Task: estimate the DFT (r2SCAN) result for B substituting for Si at the TiC(111)/4H-SiC(0001) interface (3.05×10¹⁴ per cm²) (remark: the reference site may not be converged; a lone dopant may differ; an idealized interface; this method failed its lab check on Si and Ge).
Answer: segregation energy from bulk 4H-SiC -1.87 eV

Q: What does r2SCAN with HSE06 band edges give for a Sn contact to 4H-SiC(000-1) (remark: this method failed its lab check)?
A: The n-type Schottky barrier is 2.43 eV and the p-type Schottky barrier is 0.70 eV.

Q: What does DFT (r2SCAN) give for a GaAs channel with an a-In0.6Y0.4O0.91N0.39 dielectric (remark: a learned potential made the glass; this method failed its lab check)?
A: The density of the insulating layer is 5.823 g/cm³ and the insulator's high-frequency relative permittivity ε_∞ is 5.106.

Task: estimate the r2SCAN with HSE06 band edges result for a PdGa contact to ZnO(0001) (remark: this method failed its lab check).
Answer: n-type Schottky barrier 0.42 eV and p-type Schottky barrier 2.08 eV

Q: What does DFT (r2SCAN) give for a 4H-SiC channel with an a-Sr0.5Ta0.5O1.07N0.46 dielectric (remark: a learned potential made the glass)?
A: The density of the insulating layer is 5.936 g/cm³ and the insulator's high-frequency relative permittivity ε_∞ is 3.784.

Task: estimate the r2SCAN with HSE06 band edges result for largely disordered SrZr/a-Al2O3, interfacial oxygen 2 nm⁻² (remark: a learned potential made the glass; doubtful).
Answer: p-type Schottky barrier 5.289 eV

Q: What does DFT (r2SCAN) give for ZrPt3 on 4H-SiC(0001)?
A: The specific interfacial energy is 1.23 J m-2.

Q: What does r2SCAN with HSE06 band edges give for a LaSi contact to ZnO(0001) (remark: this method failed its lab check)?
A: The n-type Schottky barrier is -1.16 eV and the p-type Schottky barrier is 3.65 eV.